DFT results

At the HSEsol level, the (10-10) surface of TiAl2 in P63/mmc (13.2 Å film) (remark: doubtful: it includes the strain energy of another functional's geometry) shows a surface energy per unit area of 1.77 J/m^2.